Computed values

Crystal	Symmetry	Theory	Formation energy from the elements [eV per atom]
rhombohedral InSCl	R3m, No. 160	rev-vdW-DF2	-0.89
stillwellite-type strontium boroarsenate	-	r²SCAN	-2.40
CaYRh4	F-43m	GGA-PBE	-0.59
tetragonal YAgBi<sub>2</sub>	P4/nmm, No. 129	r²SCAN	-0.51
trigonal Pd<sub>2</sub>B	P-3m1, No. 164	GGA-PBEsol	-0.20
tetragonal Ta<sub>5</sub>Ge<sub>3</sub>	I4/mcm, No. 140	r²SCAN	-0.42
hexagonal ZrNbC<sub>2</sub>	P6<sub>3</sub>/mmc, No. 194	GGA-PBEsol	-0.74
hexagonal ordered RbZnAs<sub>0.5</sub>P<sub>0.5</sub>	P-6m2, No. 187	r²SCAN+rVV10	-0.55
hexagonal CaCu<sub>2</sub>Zn<sub>3</sub>	P6/mmm, No. 191	r²SCAN	-0.24
monoclinic Pb<sub>2</sub>(SeO<sub>3</sub>)F<sub>2</sub>	Cm, No. 8	r²SCAN+rVV10	-1.66
monoclinic ordered K<sub>0.5</sub>Li<sub>1.5</sub>Se	C2/m, No. 12	r²SCAN+rVV10	-1.35
orthorhombic Ba<sub>2</sub>(NO<sub>2</sub>)(OH)<sub>3</sub>	Amm2, No. 38	HSE06+D3	-1.69
La2PtGeI2	P3m1	r²SCAN+D4	-1.55
tetragonal Zn<sub>2</sub>SnTe<sub>4</sub>	I-4, No. 82	HSE06	-0.41
orthorhombic CrSI	Pmmn, No. 59	r²SCAN+rVV10	-0.86
rhombohedral ScSbF<sub>6</sub>	R-3, No. 148	r²SCAN	-3.26